| crystal | system | functional | remark | thermodynamic charge transition level ε(+1/0) referenced to the ZnO valence band maximum [eV] | conduction band minimum of ZnO minus the (+1/0) charge transition level [eV] | ε(+1/0) − E_VBM, a-Al2O3 [eV] | separation between the amorphous Al2O3 conduction-band edge and the +1/0 trap level, EC − Et [eV] | thermodynamic charge transition level ε(+1/-1) referenced to the ZnO valence band maximum [eV] | conduction band minimum of ZnO minus the (+1/-1) charge transition level [eV] |
|---|---|---|---|---|---|---|---|---|---|
| interstitial H near the interface of amorphous Al2O3 on ZnO(11-20) | d = 1.9 Å from interface 1 into a-Al2O3, bonding: 1 O (q = +1), 1 Al (q = -1) | HSE06 | one site in one model; one charge is only metastable; this method missed its lab check | 5.45 | -2.93 | 5.30 | 0.14 | 3.58 | -1.05 |